Computed values

the gas-phase ligand exchange TiF4 + SnCl4 → TiClF3 + SnCl3F by ωB97X-D3(BJ) => R_Ti–F (reacting bond in reactant 1) 1.74 Å, MBO(Ti–F) for the reacting bond in the first reactant 0.98, q_Hirshfeld(Ti) in the first reactant 0.84 e, separation between the Sn and Cl atoms of the second reactant's reacting bond 2.28 Å, Mayer bond order of the reacting Sn-Cl bond in the second reactant 1.04, Hirshfeld (stockholder) charge of tin in the second reactant 0.56 e